Simulation summary

Q: What does r2SCAN give for tetragonal Pd2OCl2 in I4_1/amd, #141?
A: The highest polar LO phonon frequency is 647 1/cm.

Task: estimate the r2SCAN result for orthorhombic BaCaAl4O8 in Imm2, #44.
Answer: highest polar LO phonon frequency 953 1/cm

Q: What does r2SCAN and HSE06 give for tetragonal KMnP in P4/nmm, #129?
A: The highest polar LO phonon frequency is 319 1/cm.

Task: estimate the r2SCAN+U and HSE06 result for triclinic La4V5Si4O22 in P-1, #2.
Answer: highest polar LO phonon frequency 1179 1/cm

Q: What does r2SCAN give for monoclinic Na2BeF4 in P2_1/c, #14?
A: The highest polar LO phonon frequency is 948 1/cm.

Task: estimate the r2SCAN and r2SCAN+rVV10 result for monoclinic BiCdO2Cl in P2_1/m, #11.
Answer: highest polar LO phonon frequency 580 1/cm

Q: What does r2SCAN and r2SCAN+rVV10 give for orthorhombic Sr3AlP3 in Cmce, #64?
A: The highest polar LO phonon frequency is 425 1/cm.

Q: What does r2SCAN give for trigonal ordered Mg0.5Zn0.5S in P3m1, #156?
A: The highest polar LO phonon frequency is 416 1/cm.

Q: What does r2SCAN+U and HSE06 give for cubic MnSc2O4 in Fd-3m, #227?
A: The highest polar LO phonon frequency is 684 1/cm.

Task: estimate the r2SCAN+U and PBEsol+U result for monoclinic ZnW2O6 in Cc, #9.
Answer: highest polar LO phonon frequency 883 1/cm

Q: What does r2SCAN and r2SCAN+rVV10 give for InAl4Sb5 in Imm2?
A: The highest polar LO phonon frequency is 330 1/cm.

Q: What does r2SCAN+U and HSE06 give for monoclinic Na2MnGeO4 in Pc, #7?
A: The highest polar LO phonon frequency is 792 1/cm.

Q: What does r2SCAN and r2SCAN+rVV10 give for monoclinic SiTeS in P2_1/c, #14?
A: The highest polar LO phonon frequency is 573 1/cm.

Task: estimate the r2SCAN result for Sc3GaO6 in Cmc21.
Answer: highest polar LO phonon frequency 753 1/cm

Q: What does r2SCAN give for triclinic Sr2La2MgTi3O12 in P1, #1?
A: The highest polar LO phonon frequency is 784 1/cm.

Q: What does r2SCAN give for monoclinic BaSn2O3 in C2, #5?
A: The highest polar LO phonon frequency is 695 1/cm.

Q: What does PBEsol+U give for Sr2Ru7O18 in P-1?
A: The highest polar LO phonon frequency is 777 1/cm.

Q: What does r2SCAN and PBEsol give for orthorhombic Gd2S3 in Pnma, #62?
A: The highest polar LO phonon frequency is 337 1/cm.

Q: What does r2SCAN and r2SCAN+rVV10 give for trigonal WMo2Se6 in P3m1, #156?
A: The highest polar LO phonon frequency is 355 1/cm.

Q: What does r2SCAN give for triclinic Ba2MoO5 in P1, #1?
A: The highest polar LO phonon frequency is 895 1/cm.

Q: What does r2SCAN and r2SCAN+rVV10 give for orthorhombic BaCaCdSb2 in Cmc2_1, #36?
A: The highest polar LO phonon frequency is 219 1/cm.

Task: estimate the r2SCAN result for rhombohedral K3B6O10Cl in R3m, #160.
Answer: highest polar LO phonon frequency 1439 1/cm

Q: What does r2SCAN give for monoclinic KH2PO3S in Cm, #8?
A: The highest polar LO phonon frequency is 2826 1/cm.

Task: estimate the r2SCAN result for monoclinic Na2HPO4 in P2_1/c, #14.
Answer: highest polar LO phonon frequency 2772 1/cm

Task: estimate the r2SCAN result for monoclinic Mg2CdO3 in Cc, #9.
Answer: highest polar LO phonon frequency 655 1/cm

Q: What does r2SCAN+U and HSE06 give for orthorhombic AgFe(SeO3)2 in Pna2_1, #33?
A: The highest polar LO phonon frequency is 821 1/cm.

Q: What does r2SCAN and r2SCAN+rVV10 give for tetragonal CuGaGeTe4 in I-4, #82?
A: The highest polar LO phonon frequency is 232 1/cm.

Task: estimate the r2SCAN+U+rVV10 and HSE06 result for CdI2-type TiCl2.
Answer: highest polar LO phonon frequency 322 1/cm

Task: estimate the r2SCAN and r2SCAN+rVV10 result for rhombohedral Bi2Sn3Se6 in R-3m, #166.
Answer: highest polar LO phonon frequency 173 1/cm

Q: What does r2SCAN+U and HSE06 give for monoclinic CsV3[BP2O8(OH)2]2·2H2O in C2/m, #12?
A: The highest polar LO phonon frequency is 3515 1/cm.

Task: estimate the r2SCAN and r2SCAN+rVV10 result for orthorhombic Cs2Pd3S4 in Fmmm, #69.
Answer: highest polar LO phonon frequency 315 1/cm

Task: estimate the r2SCAN and r2SCAN+rVV10 result for hexagonal K6CdTe4 in P6_3mc, #186.
Answer: highest polar LO phonon frequency 166 1/cm